First-principles data

compound, case, theory, remark, ΔE for removal of neutral HfBr to infinity (all atoms frozen) [eV]
"hydroxylated monoclinic HfO2(001), with 7.6 bridging OH per nm², then modified (OH replaced by Br: 5.7 per nm²)", "recoil ejection of HfBr from the surface, kick along the outward normal to the group HfBr as a whole with ligands that it shared with its neighbours, which has 4 Hf-O, 1 Hf-Br and 1 Br-Hf bonds to the surface and whose Hf lies 2.67 Å below the highest atom, 1.06 nm² cell at 0 K", r2SCAN, not checked against measurements, 18.73